| Crystal | System | Method | μ_z(TS) − μ_z(initial surface) per cell with z pointing out of the surface [e Å] | TS partial charge on the reacting Si atom (Hirshfeld partitioning) [e] | TS partial charge on the reacting H atom (Hirshfeld partitioning) [e] | Change in slab dipole per cell along the outward normal from before to after the step, once any volatile product has left [e Å] |
|---|---|---|---|---|---|---|
| otherwise H-covered Si(001)-2×1 | reaction C3H7* → H* + C3H6(g) (β-hydride elimination; the group's β H atom goes to the Si atom that bore the alkyl) at the two atoms of one dimer (Si-C3H7 and Si-H), 2.36 nm² cell | r2SCAN+rVV10 | 0.39 | 0.12 | -0.10 | -0.14 |